Computed values

Crystal; Symmetry; Case; Theory; Remark; Result
ZnInGaTe2Se2; P1, triclinic; -; r2SCAN+rVV10 and r2SCAN; -; "largest longitudinal e 0.22 C/m²; largest longitudinal d 3.9 pC/N; largest shear d 7.3 pC/N; size of hydrostatic d 0.6 pC/N; largest longitudinal g 39.9 mV m/N; largest thickness coupling k2 0.6 %"
Rb2NaP; P63/mmc, hexagonal; at T = 300 K; r2SCAN+rVV10; -; "median free path (heat carriers) 8.6 nm; median speed (heat carriers) 1.7 km/s; median lifetime (heat carriers) 4.5 ps"
GaAlO2; R-3m; at 300 K; r²SCAN; These force constants put the top of the spectrum at 736 cm⁻¹, where frozen waves give 822, so the fit is doubtful; "median speed (heat carriers along the best direction) 3.9 km/s; median lifetime (heat carriers along the best direction) 6.7 ps"
WSeS; P-6m2; -; r2SCAN+rVV10; -; "compliances at 0 K (S11 + S12) 3.66 1/TPa; compliances at 0 K (S13) -0.78 1/TPa; compliances at 0 K (S33) 21.4 1/TPa"
CrTiMoO6; P42nm, tetragonal; -; r2SCAN+U; -; "mean on site force constant (Cr) 346 N/m; mean on site force constant (Ti) 269 N/m; mean on site force constant (Mo) 451 N/m; mean on site force constant (O) 222 N/m"
BiMnO(PO4); P21/c, monoclinic; at T = 300 K; r2SCAN+U; -; "frequency below which heat is carried in 100 nm grains (50%) 45 cm-1; frequency below which heat is carried in 100 nm grains (90%) 243 cm-1"
Zn2SnGeN4; I-4, tetragonal; at T = 300 K; r²SCAN; -; "lattice thermal conductivity 46 W/(m K); isotopically pure lattice thermal conductivity 49 W/(m K); lattice thermal conductivity in 100 nm grains 15 W/(m K); lattice thermal diffusivity 19 mm²/s; isochoric heat capacity 2.46 MJ/(m³ K); heat capacity weighted anharmonic linewidth percent of frequency 0.62"
PtIn2; Fm-3m, cubic; -; PBEsol+SOC; -; phonon energy below which half of the resistivity at 77 K lies 9.6 meV